DFT results

compound, space group, functional, result
IrRbS2, P-3m1, HSE06, C33 121.0 GPa; C44 31.65 GPa; Poisson's ratio (Voigt–Reuss–Hill average) 0.265; longitudinal wave speed cL in a polycrystal 4.518 km s⁻¹; vt (polycrystal) 2.556 km s⁻¹; Debye temperature from elastic constants 305.4 K
Mg2La2Sb2C, I4/mmm, PBEsol, C33 107.4 GPa; C44 23.38 GPa; Poisson's ratio (Voigt–Reuss–Hill average) 0.243; longitudinal wave speed cL in a polycrystal 4.393 km s⁻¹; vt (polycrystal) 2.558 km s⁻¹; Debye temperature from elastic constants 291.6 K
Hf5Au3, P4/mmm, r2SCAN, C33 170.6 GPa; C44 69.30 GPa; Poisson's ratio (Voigt–Reuss–Hill average) 0.356; longitudinal wave speed cL in a polycrystal 3.668 km s⁻¹; vt (polycrystal) 1.733 km s⁻¹; Debye temperature from elastic constants 213.8 K
GaRu2U2, P4/mbm, PBEsol, C33 254.0 GPa; C44 45.61 GPa; Poisson's ratio (Voigt–Reuss–Hill average) 0.387; longitudinal wave speed cL in a polycrystal 4.113 km s⁻¹; vt (polycrystal) 1.763 km s⁻¹; Debye temperature from elastic constants 225.7 K
Ba5Sn, P4/mmm, PBEsol, C33 11.46 GPa; C44 9.15 GPa; Poisson's ratio (Voigt–Reuss–Hill average) 0.275; longitudinal wave speed cL in a polycrystal 2.049 km s⁻¹; vt (polycrystal) 1.142 km s⁻¹; Debye temperature from elastic constants 102.1 K
MgCo2B2, I4/mmm, HSE12s, C33 227.4 GPa; C44 101.7 GPa; Poisson's ratio (Voigt–Reuss–Hill average) 0.212; longitudinal wave speed cL in a polycrystal 7.403 km s⁻¹; vt (polycrystal) 4.477 km s⁻¹; Debye temperature from elastic constants 696.3 K
MoSe7TeW3, P3m1, GFN1-xTB (tight binding), C33 94.06 GPa; C44 20.47 GPa; Poisson's ratio (Voigt–Reuss–Hill average) 0.200
BaMgO2, P4/mmm, HSE06, C33 176.4 GPa; C44 54.91 GPa; Poisson's ratio (Voigt–Reuss–Hill average) 0.270; longitudinal wave speed cL in a polycrystal 5.793 km s⁻¹; vt (polycrystal) 3.253 km s⁻¹; Debye temperature from elastic constants 422.9 K